First-principles data

formula & space group & case & functional & remark & result \\
\hline
CrReO6 & P4mm & - & r2SCAN+rVV10 & - & electronic density of states near the Fermi level (within about 0.2 eV) 0.362 states/eV per atom \\
rocksalt ScSb & - & - & r²SCAN & - & electronic density of states near the Fermi level (within about 0.2 eV) 0.145 states/eV per atom; VRH shear modulus G 41.58 GPa; modulus of elasticity (Hill average) 104.2 GPa; c$_{11}$ 160.0 GPa; c$_{12}$ 25.78 GPa; c$_{44}$ 29.87 GPa \\
Mo$_2$TaN$_3$ & P-3m1, no. 164 & P = 9 GPa & GGA-PBEsol & - & electronic density of states near the Fermi level (within about 0.2 eV) 0.547 states/eV per atom \\
Fe2Ni & I4/mmm & started as Fmmm & WC & - & electronic density of states near the Fermi level (within about 0.2 eV) 0.765 states/eV per atom; average Fermi velocity 3.736 10⁵ m/s; spin polarization near the Fermi level -34.31 %; maximum local spin moment 2.514 μB; energy difference ΔE with respect to the I4/mmm phase 0.00 meV/atom \\
Co$_2$RhIr & Cm, no. 8 & - & TPSS & - & electronic density of states near the Fermi level (within about 0.2 eV) 1.417 states/eV per atom; average Fermi velocity 3.006 10⁵ m/s; spin polarization near the Fermi level -4.39 %; maximum local spin moment 1.353 μB \\
PtPdGeSi & Pm, no. 6 & - & GGA-PBEsol & - & electronic density of states near the Fermi level (within about 0.2 eV) 0.240 states/eV per atom \\
ErAs & Fm-3m & - & TPSS & not the ground state & electronic density of states near the Fermi level (within about 0.2 eV) 3.345 states/eV per atom; average Fermi velocity 0.512 10⁵ m/s; spin polarization near the Fermi level -95.35 %; maximum local spin moment 2.687 μB \\
TaC & R3m, no. 160 & - & LDA & - & electronic density of states near the Fermi level (within about 0.2 eV) 0.358 states/eV per atom; average Fermi velocity 3.212 10⁵ m/s \\
MoN & F-43m & - & r2SCAN+D3(BJ) & - & electronic density of states near the Fermi level (within about 0.2 eV) 1.001 states/eV per atom; average Fermi velocity 4.021 10⁵ m/s; energy difference ΔE with respect to the P63mc phase 431.4 meV/atom \\
InGa3Te4 & P3m1 & - & LDA & - & electronic density of states near the Fermi level (within about 0.2 eV) 0.020 states/eV per atom \\
TiMo2Si2C5 & R3m & +3% uniaxial strain along [1-100] & r²SCAN & - & electronic density of states near the Fermi level (within about 0.2 eV) 0.395 states/eV per atom \\
Ru$_2$ReYSi$_2$ & Cmmm, no. 65 & [100] axis strained uniaxially by +2% & WC & doubtful & electronic density of states near the Fermi level (within about 0.2 eV) 0.811 states/eV per atom \\
NbInS$_2$Se$_2$ & Pm, no. 6 & - & rev-vdW-DF2 & - & electronic density of states near the Fermi level (within about 0.2 eV) 0.207 states/eV per atom \\
PbSn$_2$Si & Pmm2, no. 25 & - & GGA-PBEsol & - & electronic density of states near the Fermi level (within about 0.2 eV) 0.131 states/eV per atom \\
AlTi & P-6m2, no. 187 & under biaxial strain of +2% in the (0001) plane, other dimensions fixed & LDA & - & electronic density of states near the Fermi level (within about 0.2 eV) 1.286 states/eV per atom; average Fermi velocity 2.899 10⁵ m/s; strain energy E$_s$ 10.23 meV/atom; average in-plane stress (σ$_{xx}$ + σ$_{yy}$)/2 (tensile > 0) 4.646 GPa \\
Sn$_3$Si$_7$ & R3m, no. 160 & -1% (0001) biaxial strain & GGA-PBEsol & - & electronic density of states near the Fermi level (within about 0.2 eV) 0.084 states/eV per atom; strain energy E$_s$ 2.360 meV/atom; average in-plane stress (σ$_{xx}$ + σ$_{yy}$)/2 (tensile > 0) -1.567 GPa \\